Computed values

We ran HSE06 on r²SCAN geometries on an O atom (bonded to 1 In, 1 Ga and 1 Zn; to 1 Ga and 2 Zn without the defect; 2.64 Å from the defect) at an O vacancy holding one H (charge +1; as H on metal; the missing O was bonded to 2 In and 2 Zn; nearest metals Zn at 1.7 Å, In at 2.3 Å, Zn at 2.4 Å, In at 2.8 Å and Zn at 4.3 Å) in low-density a-InGaZnO4 (ρ = 5.24 g/cm³) (remark: such values missed their lab check; a learned potential made the glass; includes a lasting rearrangement of the glass) and found that its ¹⁷O C_Q is 4.62 MHz.